Compound	Symmetry	Method	Elastic constant (C11) [GPa]	Elastic constant (C12) [GPa]	Elastic constant (C13) [GPa]	Elastic constant (C33) [GPa]	Elastic constant (C44) [GPa]	Elastic constant (C66) [GPa]
tetragonal ZrNi4Al8	I4/mmm, no. 139	r²SCAN	305	83.1	66.6	282	77.3	102